Calculated properties

With SOGGA, we obtain for the (110) surface of ZrAuGa (space group Pnma) (6.9 Å film) an electronic DOS in a window of about ±0.2 eV centered on the Fermi energy of 0.639 states/eV per atom.

With PBEsol, we obtain for a slab cut parallel to the (001) plane of LaPtGa2 (~9 Å thick, indexed on the ordered crystal's axes) an electronic DOS in a window of about ±0.2 eV centered on the Fermi energy of 0.987 states/eV per atom.

With PBEsol, we obtain for the (110) surface of Mg3RhCu2 (space group P4/mmm) (8.9 Å film) (remark: doubtful) an electronic DOS in a window of about ±0.2 eV centered on the Fermi energy of 0.640 states/eV per atom.

With r2SCAN+D3(BJ)-ATM, we obtain for the (110) facet of MgY2Sc (space group P4mm) (slab thickness = 7.4 Å) an electronic DOS in a window of about ±0.2 eV centered on the Fermi energy of 1.942 states/eV per atom.

With HSEsol, we obtain for the (110) facet of CuAuSn (space group F-43m) (slab thickness = 4.3 Å) (remark: doubtful) an electronic DOS in a window of about ±0.2 eV centered on the Fermi energy of 0.578 states/eV per atom.

With HSE06, we obtain for the (11-20) facet of PdAg (space group P-6m2) (slab thickness = 8.4 Å) (remark: doubtful) an electronic DOS in a window of about ±0.2 eV centered on the Fermi energy of 0.503 states/eV per atom.

With r2SCAN, we obtain for the (010) facet of BaAg (space group Pnma) (slab thickness = 4.9 Å) (remark: doubtful) an electronic DOS in a window of about ±0.2 eV centered on the Fermi energy of 0.469 states/eV per atom.

Calculations on the (110) surface of Mg2Rh3In (space group P4/mmm) (4.4 Å film) with r2SCAN+SOC yield an electronic DOS in a window of about ±0.2 eV centered on the Fermi energy of 1.186 states/eV per atom.